Calculated properties

- (NO)(SO₃Cl) [P2₁/c, #14]: r²SCAN+rVV10 shifted to the HSE06 gap principal refractive index at 589 nm (5° from a) 1.84, index of refraction at 589 nm almost perpendicular to the ab-plane 2.00, nb(589 nm) 2.02
- Ga2TiF8 [C2/m]: r²SCAN+U (remark: elastically unstable) elastic stiffness C46 -10.6 GPa